DFT results

- LiScAuTl intermetallic in F-43m: PET-OMat-S (machine-learned potential) longitudinal sound velocity vl (polycrystalline) 3.503 km/s, transverse acoustic velocity vT in polycrystalline form 1.870 km/s, Debye temperature from elastic constants 233.6 K
- MgYAuGa in F-43m: MACE-MPA-0 (machine-learned potential) longitudinal sound velocity vl (polycrystalline) 3.786 km/s, transverse acoustic velocity vT in polycrystalline form 1.898 km/s, Debye temperature from elastic constants 230.8 K
- cubic CaF2, started as fluorite: PET-OMAD-S (machine-learned potential) longitudinal sound velocity vl (polycrystalline) 6.570 km/s, transverse acoustic velocity vT in polycrystalline form 3.651 km/s, Debye temperature from elastic constants 511.4 K [experimental value: longitudinal speed of sound 6800 m/s, transverse speed of sound 3.665 km/s (fluorite, 295.5 K, Hill average of single-crystal constants, pulse ultrasonic), Debye temperature 470 K (calorimetric, fit at T near theta/2)]
- Ag4 Al3 In1 Mg2 Sr2 in Cm: GGA-PBEsol longitudinal sound velocity vl (polycrystalline) 4.220 km/s, transverse acoustic velocity vT in polycrystalline form 2.345 km/s, Debye temperature from elastic constants 275.6 K